DFT results

monoclinic HfO2(-111) hydroxylated to 2.3 terminal OH/nm² and 2.3 bridging OH/nm², reaction OH* + tBuOH → OtBu* + H2O (surface group's replacement), 1.31 nm² cell / r²SCAN+rVV10 (remark: not checked against measurements) / adsorption energy before reaction (negative if bound): -1.50 eV / reaction energy (from the separated reactants to the separated products): -0.09 eV / reaction energy (from the separated reactants to the separated products, at the best site found): -0.23 eV / reaction energy (from the separated reactants to the adsorbed products, before desorption): -1.07 eV / desorption energy of the gaseous product: 0.99 eV